| formula | symmetry | case | functional | remark | result |
|---|---|---|---|---|---|
| tetragonal Y2O2Te | I4/mmm, #139 | (001) surface | r²SCAN | may be polar | surface energy 1.6 J/m2 |
| trigonal Ga4V2O9 (gallium vanadium oxide) | P-3c1, #165 | - | Boltzmann equation in r2SCAN+U | - | share of the lattice thermal conductivity that is tunnelling between modes at 300 K by the Boltzmann equation in r2SCAN+U 16.85 %; mean width of the phonons, as a share of their frequency, in r2SCAN+U at 300 K 2.9 % |
| zincblende MgSe | F-43m, #216 | temperature: 300, grain: 20 | r²SCAN | - | lattice thermal conductivity in its best direction at 300 K by the Boltzmann equation in r2SCAN 26.87 W/(m K); mean lattice thermal conductivity with one isotope of each element at 300 K by the Boltzmann equation in r2SCAN 29.83 W/(m K); share of the heat-carrying phonons' scattering that is by four-phonon collisions at 300 K by the Boltzmann equation in r2SCAN 15.8 %; free path beyond which half of the heat is carried at 300 K by the Boltzmann equation in r2SCAN 89.9 nm; lattice thermal conductivity along a at 300 K by the Boltzmann equation in r2SCAN 26.87 W/(m K); lattice thermal conductivity along b at 300 K by the Boltzmann equation in r2SCAN 26.87 W/(m K) |
| monoclinic YSb3Se6 | P21/c, #14 | - | r2SCANh | - | net magnetic moment 0.0 μB/atom |